- C6Cr4NbTa in Pmmm, No. 47: PBEsol enthalpy of formation -0.1 eV per atom
- InIr3 in Pm-3m, No. 221, Zn-for-In substitution, 1-in-8 replacement: r2SCAN DOS within ~0.4 eV of EF 0.933 states/eV per atom
- ordered In0.75Al0.25N in Pm, No. 6: GFN1-xTB (tight binding) average volume per atom 16 A^3/atom
- GeNiPt(100) in Pmmn, No. 59, 4.2 Å thin film: vdW-DF-C09 (remark: doubtful: it includes the strain energy of another functional's geometry) surface formation energy 1.9 J/m²